DFT results

With r²SCAN, we obtain for Ga2AlSbAs2 (Cm) (remark: doubtful: it includes the strain energy of another functional's geometry) a mixing energy relative to Ga2AlSb3 and Ga2AlAs3 in the Cm structure of 21.50 meV atom⁻¹.